{"compound": "ZnSnO3 in the amorphous state", "system": "reaction Sn-O + H2O → Sn-OH + H-O of one molecule with one Sn-O bond, bond length 2.29 Å, site chosen for a low product, attacked atom Sn (6 O), leaving atom O (2 Zn, 2 Sn, at 97°, 102° and 133° to the bond)", "method": "r²SCAN+rVV10", "remark": "a learned potential made the glass; other bonds change too; the attacked bond doesn't fully break", "zero-point vibrational energy (ZPVE) correction to the saddle-point energy relative to the free molecule and the gas-free glass [eV]": 0.00, "zero-point energy correction to the reaction energy (relative to the free gas and the empty glass) [eV]": 0.08}
{"compound": "amorphous Ga-Zn oxide (Ga:Zn = 2:1)", "system": "Ga atom (neighbours O at 1.80, 1.81 and 1.86 Å; H at 1.61 Å; nearest metal Ga at 3.04 Å; 1.61 Å from the defect) at an O vacancy holding one H (charge +1; as H on metal; the missing O was bonded to 3 Ga; nearest metals Ga at 1.7 Å, Ga at 2.1 Å, Ga at 3.0 Å, Ga at 3.0 Å and Zn at 3.1 Å)", "method": "HSE06 ΔSCF on r²SCAN geometries", "remark": "not checked against measurements; a learned potential made the glass; without the cell's charged background, about 0.2 eV higher per unit of positive charge", "Ga 2p BE shift vs. mean Ga BE of the defect-free film [eV]": 0.18}
{"compound": "isolated Na adatom on the bare InAs(110) surface", "method": "DFT-PBEsol", "remark": "the same calculation in r2SCAN+rVV10 missed its lab check on barriers", "surface migration energy by the hopping mechanism, easiest direction [eV]": 0.150, "second-lowest directional hopping barrier for surface diffusion [eV]": 0.584}
{"compound": "MgO", "space_group": "Fm-3m", "system": "vanadium (V, which isn't a vacancy) on Mg's site, charge 0, spin 3/2, about Oh symmetry, nucleus: V with 6 O at 2.14 Å, part of the defect and with the most spin", "method": "DFT-HSE06", "remark": "transition-metal guests' couplings missed their lab check; the orbital term is left out, and may be large", "⁵¹V HFC tensor eigenvalue with the smallest absolute value [MHz]": -131, "intermediate-magnitude principal value of the ⁵¹V hyperfine tensor [MHz]": -131, "A(⁵¹V) principal value (largest in magnitude) [MHz]": -131, "core spin-polarization contribution to A_iso(⁵¹V) [MHz]": -225}
{"compound": "gas-phase reaction Ba(OMe)2 → Ba(OMe) + OMe", "method": "a collision-limit estimate on r²SCAN-D4//PBE0-D3(BJ)", "remark": "not checked against measurements", "log10 of the upper-bound first-order rate constant (s⁻¹) in the high-pressure limit at 200 °C": -24.0, "log10 of the upper-bound first-order rate constant (s⁻¹) in the high-pressure limit at 300 °C": -16.8, "log10 of the upper-bound first-order rate constant (s⁻¹) in the high-pressure limit at 400 °C": -11.8}
{"compound": "α-quartz SiO2", "space_group": "P3221", "system": "C on Si's site next to Ge on Si's site, net spin 1 μB at charge +1 and 0 μB at charge 0", "method": "DD-r²SCAN", "remark": "one vibration describes it poorly; the carrier changes its orbital on the way; from an extrapolated curve; such barriers missed their lab check, and real ones can be far lower", "classical hole capture barrier at charge 0 from the configuration coordinate diagram [eV]": 0.00}
{"compound": "amorphous GaZnO_x (Ga/Zn = 1/2)", "system": "hydroxyl's O at interstitial H (charge +1)", "method": "r²SCAN with a full core hole", "remark": "such values missed their lab check; a learned potential made the glass; most sites include a lasting rearrangement of the glass", "ΔE_onset (O K-edge XAS, same atom with defect minus without, max over 27 sites) [eV]": 2.51, "site-to-site variation in the shift of the oxygen K-edge onset (1σ, 27 sites) [eV]": 0.34, "average defect-induced shift in the oxygen K-edge absorption onset over the 7 sites with 1 Ga and 1 Zn bonded neighbours, each referenced to the same atom without the defect [eV]": 1.62, "average defect-induced shift in the oxygen K-edge absorption onset over the 6 sites with 1 Ga and 2 Zn bonded neighbours, each referenced to the same atom without the defect [eV]": 1.74, "site-matched ΔE_0 of the O K edge onset relative to the pristine host, averaged over 3 sites bonded to 2 Zn [eV]": 1.67, "site-matched ΔE_0 of the O K edge onset relative to the pristine host, averaged over 9 sites bonded to 3 Zn [eV]": 1.89}
{"compound": "transition state of the gas-phase ligand exchange Sc(Me-amd)3 + BH3 → ScH(Me-amd)2 + BH2N(C(CH3)(NCH3))(CH3)", "system": "singlet path, step 1 of 2; Me-amd: N,N'-dimethylacetamidinate", "method": "ωB97X-D3(BJ)", "length of the Sc–N bond that is cleaved in the reaction [angstrom]": 2.19, "Mayer bond order of the reaction's scissile Sc–N bond": 1.02, "length of the B–H bond that is cleaved in the reaction [angstrom]": 1.20, "Mayer bond order of the reaction's scissile B–H bond": 0.96, "r(Sc–H) for the bond made in the reaction [angstrom]": 3.30, "Sc-H Mayer bond order (bond formed by the reaction)": 0.00}
{"compound": "HCHO(ads) → HCO(ads) + H(ads) on chd-precovered (1.9 nm⁻²) Ru(0001)", "system": "1.59 nm² cell, chd: 1,3-cyclohexadiene", "method": "harmonic transition-state theory on rev-vdW-DF2", "remark": "this method missed its lab check on clean surfaces' barriers", "log₁₀ of the forward rate constant k_f (s⁻¹) at 200 °C": 13.0, "log₁₀ of the forward rate constant k_f (s⁻¹) at 300 °C": 13.1, "log₁₀ of the forward rate constant k_f (s⁻¹) at 400 °C": 13.1}
{"compound": "ferroelectric orthorhombic hafnia", "system": "N–N defect pair (N_O–N_O), most favourable atomic arrangement for each defect charge", "method": "DFT-r2SCAN", "remark": "not checked against measurements", "relaxation volume ΔV_rel of the +3 charge state, Fermi energy at the valence band edge [Å^3]": 11.3, "V_rel (q = +3, E_F = CBM) [Å^3]": 16.7}
{"compound": "the gas-phase ligand exchange ReF6 + BCl3 → ReClF5 + BCl2F", "method": "ωB97M-V//ωB97X-D3(BJ)", "remark": "not checked against measurements; strong spin-orbit coupling is left out", "ΔH≠ at T = 298 K, doublet spin surface, step 1 of 2, relative to separated reactants [kJ/mol]": 78.7}
{"compound": "gaseous CoH(iPr-amd)", "system": "name: (N,N'-diisopropylacetamidinato)hydridocobalt", "method": "ωB97M-V//ωB97X-D3(BJ)", "remark": "not checked against measurements", "adiabatic electron affinity [eV]": 0.65, "vertical detachment energy of the anion [eV]": 1.01}
{"compound": "isolated Si adatom on the bare GaN(10-10) surface", "method": "r²SCAN+rVV10", "remark": "not checked against measurements; a lower site may have been missed; one such structure, met by chance", "free-atom-referenced adsorption energy once the atom has entered or restructured the surface [eV]": -5.789}
{"compound": "interfacial N dangling bond backed by three Ga, with H added, in Si3N4 on the polar faces of GaN", "system": "1.1 Å deep in GaN, interface 2, N-face (000-1) GaN/Si3N4", "method": "DFT-HSE06", "remark": "one site in one model; a lower structure may be missing; not checked against measurements", "reaction energy ΔE of passivation by atom exchange with H2 molecules, for a Fermi level in the middle of the GaN band gap (ΔE < 0 if exothermic) [eV]": -2.43}
{"compound": "clean (100)-oriented TiN surface", "system": "surface Ti atom (bonded to 5 N, and to 2 C of the adsorbate; 0.3 Å above the adsorbate-free surface's top heavy atom) beside intact adsorbed RuCpEt(CO)2, adsorbed at an areal density of 0.86/nm²", "method": "PBEsol ΔSCF on r²SCAN+rVV10 geometries", "remark": "its lab check passed, but had no case like this", "titanium 2p3/2 core-electron binding energy shift (ΔCEBE) from the same level in the substrate [eV]": 0.13}
{"compound": "TiN(111)/orthorhombic Hf0.5Zr0.5O2/TiN(111) stack with 5.6 additional O atoms per nm²", "system": "added N atom (bonded to 3 Ti at 2.08 to 2.26 Å and 2 Hf at 2.09 to 2.25 Å; 1.5 Å outside the electrode's outer plane that the polarization points towards) at N on O's site (1.5 Å outside the electrode's outer plane that the polarization points towards) in a stack", "method": "LAK ΔSCF on r²SCAN geometries", "remark": "atoms' shifts narrowly missed their lab check; one small model of the interface; the oxide has a head-to-head domain wall", "N 1s BE (vs. E_F, calibrated to one measured line) [eV]": 397.19, "N 1s XPS peak shift on the binding-energy scale, measured from the mean position inside the defect-free electrode [eV]": 0.29}
{"compound": "a Ge dangling bond (backed by two O and one Ge) near the interface of GeO2 on Ge(001) (model 2)", "system": "1.1 Å into the amorphous GeO2 from interface 1, total charge 0, reaction: Ge-H + H2O → Ge-OH + H2", "method": "DFT-HSE06", "remark": "one path at one site in one model; an end point may not be fully relaxed; more than one step, with one saddle converged; not checked against measurements", "activation barrier in the forward direction [eV]": 1.37}
{"compound": "the reaction AlH(CH3)2Cl* → AlH(CH3)2* + Cl* on Al-terminated NiAl(100)", "method": "RPBE//rev-vdW-DF2", "remark": "a bond is so stretched that an adsorbate may be little more than its pieces", "E_a from the adsorbed reactant [eV]": 0.24}
{"compound": "La2O3(0001) (hexagonal, hydroxylated, 10.0 OH/nm²)", "system": "C atom (in C5H7O2; bonded to 3 H and C; one of 2 alike) of reacted acetylacetone (enol) (split into C5H7O2 (on La) and H (on O)), adsorbed at an areal density of 0.83/nm²", "method": "r²SCAN ΔSCF on r²SCAN+rVV10 geometries", "remark": "its lab check passed, but had no case like this; one of several forms of this termination; the surface is metastable, as it has a lower form; other products may be lower; a little less sure, as it converged slowly", "E_B(C 1s) (adsorbate-free surface E_vac = 0, calibrated to one experimental line) [eV]": 289.15}
{"compound": "cubic W (tungsten)", "space_group": "Pm-3n", "system": "interstitial Si atom (Si_i)", "method": "PBEsol on r²SCAN geometries", "remark": "not checked against measurements", "dissolution energy of Si, referenced to bulk Si [eV]": 5.02}
{"compound": "tetragonal C1 N1 Ti2", "space_group": "I4_1/amd", "system": "vacancy-assisted Pd migration, alloy with ordered site occupancy, diffusing atom at a Ti lattice site, forming a pair with a missing Ti atom", "method": "DFT-r2SCAN", "Bader charge of Pd in the lowest-energy configuration [e]": 0.43, "Pd magnetic moment in the lowest-energy configuration [μ_B]": 0, "relaxation volume in the lowest-energy state [Å^3]": 1.4, "shortest Pd-C distance in the lowest-energy state [angstrom]": 2.08, "shortest Pd-N distance in the lowest-energy state [angstrom]": 2.33}
{"compound": "MgAl2O4 in the amorphous state", "system": "one Ne atom, at one cell's bottleneck, in a ring of 5 Al and 5 O atoms, centred 1.16 Å from the nearest atom of the undisturbed glass, closest contact Ne to Al 2.15 Å", "method": "transition-state theory on r²SCAN+rVV10", "remark": "not checked against measurements; a learned potential made the glass; bonds of the glass change; uncertain by an order of magnitude or more; a real film may be far more permeable", "log10 of that cell's dilute-gas permeability in mol/(m s Pa) at 25 °C": -63.1, "log10 of that cell's dilute-gas permeability in mol/(m s Pa) at 200 °C": -45.0, "log10 of that cell's dilute-gas permeability in mol/(m s Pa) at 400 °C": -35.8}
{"compound": "interstitial H in amorphous In-Sn-Zn oxide (In:Sn:Zn = 1:1:1)", "system": "mean over sites, Fermi level at the conduction band minimum, against ½H2", "method": "HISS", "remark": "a learned potential made the glass; not checked against measurements", "formation energy of the defect in the +1 charge state [eV]": -0.67, "DFE in charge state -1 (hydride only in charge state -1) [eV]": 1.01}
{"compound": "bimolecular gas-phase exchange ScH2Cl + BH3 → ScH3 + BH2Cl", "method": "CCSD(T)//ωB97X-D3(BJ)", "remark": "not checked against measurements", "H(products) − H(reactants) at 298 K [kJ/mol]": 138.3}
{"compound": "amorphous GaZnO_x (Ga/Zn = 5/1)", "system": "Ga atom (bonded to 5 O; 3.18 Å from the defect) at an O vacancy (charge +2; the missing O was bonded to 2 Ga and 1 Zn; nearest metals Ga at 1.8 Å, Zn at 2.4 Å, Ga at 2.5 Å, Ga at 3.2 Å and Ga at 3.5 Å)", "method": "LAK on r²SCAN geometries", "remark": "such values missed their lab check; a learned potential made the glass", "NQCC C_Q for Ga-71 [MHz]": 14.9}
{"compound": "layer-doped Pca21 HfO2 (La cation fraction 12.5%, adjacent cation planes parallel to the ab plane filled in succession, charge compensated by vacancies on 3.12% of the O sublattice)", "system": "0 GPa, relaxed Hf28La4O62 supercell, single domain, 1-axis on the long axis, 3-axis on the polarization vector as defined from cubic fluorite", "method": "DFT-HSE06", "remark": "not checked against measurements; the polar phase is strongly distorted", "stiffness matrix element C11 [GPa]": 349, "stiffness matrix element C22 [GPa]": 395, "stiffness matrix element C33 [GPa]": 362, "stiffness matrix element C23 [GPa]": 127, "stiffness matrix element C13 [GPa]": 108, "stiffness matrix element C12 [GPa]": 135}
{"compound": "amorphous indium gallium zinc oxide with an atomic ratio of In:Ga:Zn = 2:3:1", "system": "mean spectrum of 8 random O atoms, quenched, defect-free, sample ID 7, 1 eV broadening applied, energy calibrant: measured ZnO peak", "method": "r²SCAN with half a core hole", "remark": "not checked against measurements; a learned potential made the glass", "maximum cross-section σ_max of the 1st of 2 O K-edge absorption peaks [Mb]": 0.93, "maximum cross-section σ_max of O K-edge absorption peak 2 of 2 [Mb]": 1.08}
{"compound": "surface reaction CH3CH(CH3)OH(ads) → CH3CH(CH2)OH(ads) + H(ads) on Ir(111) precovered with 1.9 ethylcyclopentadienyl groups per nm²", "system": "in-plane cell area 1.61 nm²", "method": "rev-vdW-DF2", "remark": "this method missed its lab check on clean surfaces' barriers; any barrier to entering the layer is left out", "E_a,app (from the gas-phase reactant) [eV]": 0.15}
{"compound": "single F adatom on one-layer MoTe2", "method": "transition-state theory on rev-vdW-DF2 with r²SCAN+rVV10's prefactor", "remark": "the same calculation in r2SCAN+rVV10 missed its lab check on barriers", "rate constant k_hop(25 °C) per path, easiest direction [s⁻¹]": 8.3e+10, "rate constant k_hop(100 °C) per path, easiest direction [s⁻¹]": 2.1e+11}
{"compound": "conversion of surface-bound Al(CH3)3F and PtF5 into surface-bound Al(CH3)2F and Pt(CH3)F5 on Pt(111)", "method": "harmonic transition-state theory on optB88-vdW//rev-vdW-DF2", "remark": "the same calculation in rev-vdW-DF2 missed its lab check on barriers; a bond is so stretched that an adsorbate may be little more than its pieces; a lower minimum lies just before the saddle; only an estimate, as no saddle converged", "log10(k_f/s⁻¹) at 200 °C, per site at unit coverages": 1.4, "log10(k_f/s⁻¹) at 300 °C, per site at unit coverages": 3.3, "log10(k_f/s⁻¹) at 400 °C, per site at unit coverages": 4.6}
{"compound": "the reactant complex of the gas-phase protolysis RhF6 + (CH3)3CNH2 → Rh((CH3)3CNH)F5 + HF", "system": "quartet", "method": "ωB97X-D3(BJ)", "entropy relative to the separated reactants at 298 K and 1 bar [J/(mol K)]": -136.0, "sum of Hirshfeld charges on the atoms of the first reactant [e]": -0.66, "net unpaired spin population on the atoms from the first reactant": 2.02}
{"compound": "ZB indium(III) phosphide", "system": "Se–vacancy defect pair (Se_P–v_In), charge -1, spin 1/2, about Cs symmetry, nucleus: P with 4 In at 2.56 to 2.58 Å, 4.06 Å from the atom with the most spin, mean of 2 alike", "method": "PBEsol on HSE06 geometries", "remark": "the isotropic part lacks core polarization; in a test radical the isotropic part was over 25% off the all-electron value", "A_iso(³¹P) [MHz]": 29.2, "axial hyperfine parameter b of phosphorus-31 (with A∥ = a + 2b) [MHz]": 17.8}